DFT-PBEsol gives Pb2SnTiO6 (Fm-3m) (remark: without LO-TO splitting) a top zone-centre optical mode of 801 cm-1.
PET-MAD-S 1.6 (machine-learned potential) predicts that Zr3Si3N8 (Pm) (remark: without LO-TO splitting) has a top zone-centre optical mode of 1030 cm-1.
DFT-PBE gives half-Heusler YPtBi (remark: without LO-TO splitting) a top zone-centre optical mode of 155 cm-1.
PET-OMat-S (machine-learned potential) gives LaTeCl (P4/nmm) (uniaxial [110] strain of -1.2%) (remark: without LO-TO splitting) a top zone-centre optical mode of 237 cm-1.